Simulation summary

Calculations on SnSi5C6 (P3m1, #156) with AM05 (remark: doubtful: it includes the strain energy of another functional's geometry) yield an energy of formation of 0.05 eV/atom.
Calculations on V3PtN (Pm-3m, #221) with GAM yield an energy of formation of -0.45 eV/atom.
With vdW-DF3-opt2, we obtain for Sn3S4Te2 (P3m1, #156) an energy of formation of -0.32 eV/atom.
With AM05, we obtain for PtNi2Cu3 (P-6m2, #187) (remark: doubtful: it includes the strain energy of another functional's geometry) an energy of formation of 0.03 eV/atom.